Formula & Symmetry & Case & Method & Result \\
\hline
rock-salt titanium nitride & - & uniaxial [001] strain of +3% & DFT (PBE) & N(E) within ~0.2 eV of E$_{F}$ 0.438 states/eV per atom; average electron speed at the Fermi level 6.804 10⁵ m/s; energy relative to the unstrained structure 12.64 meV atom⁻¹; uniaxial stress (tension positive) 13.51 GPa \\
TiBiFe2O6 & R3 & - & LAK & N(E) within ~0.2 eV of E$_{F}$ 0.710 states/eV per atom; largest single-site spin moment (m$_{max}$) 3.853 Bohr magnetons \\